Crystal & Space group & Method & Lowest plasma energy ħω_p over all polarisations [eV] & Integrated solar absorptance A$_{sol}$ of an optically flat surface [%] & Light transmittance τ$_v$ of a layer of thickness 200 nm under daylight illumination [%] \\
\hline
Ba2 Li1 O6 Os1 & Fm$\bar{3}$m & DFT (r2SCAN) & 1.14 & 75 & 11 \\